Computed values

Au10Ga2Bi in P-1 by r2SCAN -> n(Bi 6s) per atom summed over filled states 1.9, mean energy of the filled bismuth 6s states measured from the Fermi level -10.90 eV, n(Bi 6p) per atom summed over filled states 3.1, mean energy of the filled bismuth 6p states measured from the Fermi level -3.17 eV
strontium nickel silver arsenide Sr2Ni3AgAs4 in P-4m2 by r2SCAN -> n(Ni 3d) per atom summed over filled states 8.9, mean energy of the filled nickel 3d states measured from the Fermi level -1.80 eV, n(Ag 4d) per atom summed over filled states 9.8, mean energy of the filled silver 4d states measured from the Fermi level -5.30 eV, n(As 4s) per atom summed over filled states 1.7, mean energy of the filled arsenic 4s states measured from the Fermi level -11.31 eV
Ta3V8Sn in P3m1 by r2SCAN -> n(Sn 5p) per atom summed over filled states 3.1, mean energy of the filled tin 5p states measured from the Fermi level -3.66 eV
potassium zinc vanadium chloride KZnVCl6 in C2/c by r2SCAN+U+rVV10 -> n(Cl 3p) per atom summed over filled states 5.6, chlorine 3p band centre (filled states only, valence band top at zero) -2.31 eV
intermetallic Cu5Au2Al2 in C2/m by r2SCAN -> n(Cu 3d) per atom summed over filled states 9.8, mean energy of the filled copper 3d states measured from the Fermi level -3.22 eV, n(Au 5d) per atom summed over filled states 9.6, mean energy of the filled gold 5d states measured from the Fermi level -5.39 eV, n(Al 3p) per atom summed over filled states 2.7, mean energy of the filled aluminum 3p states measured from the Fermi level -4.06 eV
BaCu4As2 in R-3m by r2SCAN -> n(As 4p) per atom summed over filled states 4.4, mean energy of the filled arsenic 4p states measured from the Fermi level -3.65 eV
silver rhodium selenide AgRhSe4 in P2/m by r2SCAN -> n(Ag 4d) per atom summed over filled states 9.5, mean energy of the filled silver 4d states measured from the Fermi level -4.97 eV, n(Rh 4d) per atom summed over filled states 7.9, mean energy of the filled rhodium 4d states measured from the Fermi level -2.90 eV, n(Se 4p) per atom summed over filled states 4.3, mean energy of the filled selenium 4p states measured from the Fermi level -3.41 eV
intermetallic CoIr in Pnma by r2SCAN -> n(Co 3d) per atom summed over filled states 7.7, mean energy of the filled cobalt 3d states measured from the Fermi level -2.74 eV, n(Ir 5d) per atom summed over filled states 7.9, mean energy of the filled iridium 5d states measured from the Fermi level -3.87 eV
O24 P6 Sb3 W1 in R3 by r2SCAN+U -> n(W 5d) per atom summed over filled states 3.0, tungsten 5d band centre (filled states only, valence band top at zero) -7.45 eV, n(Sb 5s) per atom summed over filled states 1.3, antimony 5s band centre (filled states only, valence band top at zero) -7.81 eV, n(Sb 5p) per atom summed over filled states 1.2, antimony 5p band centre (filled states only, valence band top at zero) -7.66 eV
Y2Sc3Sn4 in P21/c by r2SCAN -> n(Y 4d) per atom summed over filled states 2.1, mean energy of the filled yttrium 4d states measured from the Fermi level -1.99 eV, n(Sc 3d) per atom summed over filled states 1.8, mean energy of the filled scandium 3d states measured from the Fermi level -1.53 eV, n(Sn 5s) per atom summed over filled states 1.4, mean energy of the filled tin 5s states measured from the Fermi level -7.53 eV
lead manganese oxide PbMnO3 in P2/c by r2SCAN+U+rVV10 -> n(Pb 6s) per atom summed over filled states 1.7, mean energy of the filled lead 6s states measured from the Fermi level -5.94 eV, n(Pb 6p) per atom summed over filled states 1.1, mean energy of the filled lead 6p states measured from the Fermi level -2.60 eV, n(Mn 3d) per atom summed over filled states 4.8, mean energy of the filled manganese 3d states measured from the Fermi level -6.03 eV
intermetallic Ni2RuIr2 in Immm by r2SCAN -> n(Ni 3d) per atom summed over filled states 8.8, mean energy of the filled nickel 3d states measured from the Fermi level -2.11 eV, n(Ru 4d) per atom summed over filled states 7.2, mean energy of the filled ruthenium 4d states measured from the Fermi level -3.49 eV, n(Ir 5d) per atom summed over filled states 7.9, mean energy of the filled iridium 5d states measured from the Fermi level -3.75 eV
As1 P4 Y1 in P21/m by r2SCAN -> n(P 3p) per atom summed over filled states 3.5, phosphorus 3p band centre (filled states only, valence band top at zero) -3.70 eV
ordered NiGe0.25Si0.75 in Pm by r2SCAN -> n(Si 3p) per atom summed over filled states 2.9, mean energy of the filled silicon 3p states measured from the Fermi level -4.64 eV
Ni15Ti4O24 in P-3m1 by r2SCAN+U -> n(Ni 3d) per atom summed over filled states 8.2, nickel 3d band centre (filled states only, valence band top at zero) -2.69 eV, n(Ti 3d) per atom summed over filled states 2.0, titanium 3d band centre (filled states only, valence band top at zero) -3.43 eV, n(O 2p) per atom summed over filled states 5.1, oxygen 2p band centre (filled states only, valence band top at zero) -3.23 eV
intermetallic HfPd6Zn5 in Cmmm by r2SCAN -> n(Hf 5d) per atom summed over filled states 3.0, mean energy of the filled hafnium 5d states measured from the Fermi level -3.49 eV, n(Pd 4d) per atom summed over filled states 9.4, mean energy of the filled palladium 4d states measured from the Fermi level -3.65 eV, n(Zn 3d) per atom summed over filled states 10, mean energy of the filled zinc 3d states measured from the Fermi level -7.61 eV
sinnerite (Cu6As4S9) by r2SCAN -> n(Cu 3d) per atom summed over filled states 9.7, copper 3d band centre (filled states only, valence band top at zero) -2.40 eV, n(As 4s) per atom summed over filled states 1.8, arsenic 4s band centre (filled states only, valence band top at zero) -11.45 eV, n(As 4p) per atom summed over filled states 2.8, n(S 3p) per atom summed over filled states 4.6
Ca3Pd8Ag in R3m by r2SCAN -> n(Pd 4d) per atom summed over filled states 9.5, mean energy of the filled palladium 4d states measured from the Fermi level -2.69 eV, n(Ag 4d) per atom summed over filled states 9.9, mean energy of the filled silver 4d states measured from the Fermi level -4.36 eV
Mn(PO4)(OH) in P-1 by r2SCAN+U -> n(Mn 3d) per atom summed over filled states 4.7, manganese 3d band centre (filled states only, valence band top at zero) -4.27 eV, n(H 1s) per atom summed over filled states 0.3, hydrogen 1s band centre (filled states only, valence band top at zero) -6.18 eV, n(P 3p) per atom summed over filled states 1.0, phosphorus 3p band centre (filled states only, valence band top at zero) -5.26 eV
bismuth iridium oxide Bi2Ir2O7 in Fd-3m by r2SCAN -> n(O 2p) per atom summed over filled states 4.9, mean energy of the filled oxygen 2p states measured from the Fermi level -4.89 eV
indium titanium sulfide InTi4S8 in R-3m by r2SCAN -> n(In 5s) per atom summed over filled states 1.5, mean energy of the filled indium 5s states measured from the Fermi level -4.05 eV, n(In 5p) per atom summed over filled states 1.2, n(Ti 3d) per atom summed over filled states 2.7, mean energy of the filled titanium 3d states measured from the Fermi level -3.49 eV, n(S 3p) per atom summed over filled states 4.6
La2Ru2Ga in C2/c by r2SCAN -> n(La 5d) per atom summed over filled states 2.2, mean energy of the filled lanthanum 5d states measured from the Fermi level -2.14 eV, n(La 4f) per atom summed over filled states 0.2, mean energy of the filled lanthanum 4f states measured from the Fermi level -1.51 eV, n(Ru 4d) per atom summed over filled states 7.4, mean energy of the filled ruthenium 4d states measured from the Fermi level -1.89 eV
Cr1 O8 P2 in C2/c by r2SCAN -> n(Cr 3d) per atom summed over filled states 3.9, chromium 3d band centre (filled states only, valence band top at zero) -3.33 eV, n(P 3p) per atom summed over filled states 1.0, phosphorus 3p band centre (filled states only, valence band top at zero) -5.86 eV, n(O 2p) per atom summed over filled states 4.8, oxygen 2p band centre (filled states only, valence band top at zero) -3.77 eV
Cs3Cd2Cl4F3 in Imm2 by r2SCAN+rVV10 -> n(Cs 5p) per atom summed over filled states 6.0, cesium 5p band centre (filled states only, valence band top at zero) -5.72 eV, n(Cd 4d) per atom summed over filled states 10, cadmium 4d band centre (filled states only, valence band top at zero) -5.89 eV, n(Cl 3p) per atom summed over filled states 5.7, chlorine 3p band centre (filled states only, valence band top at zero) -0.95 eV